Simulation summary

- CaF2-type cobalt disilicide, +2% equibiaxial strain in (001), other strain components zero: PW91 (remark: without LO-TO splitting) highest phonon wavenumber at q = 0 (without LO–TO splitting) 312 1/cm
- MoWO6 (P4mm), -2.4% biaxial strain in the (001) plane: LDA atomic volume 13.1 A^3/atom
- In2AsSb (#115), +2% biaxial strain parallel to (001): PET-OMAD-S (machine-learned potential) atomic volume 31.8 A^3/atom
- In3Ag7 (#156), uniaxial strain ε = -0.8% along [0001]: PBE (remark: doubtful: the k-mesh, or the interpolation on it, may be too coarse) atomic volume 20.2 A^3/atom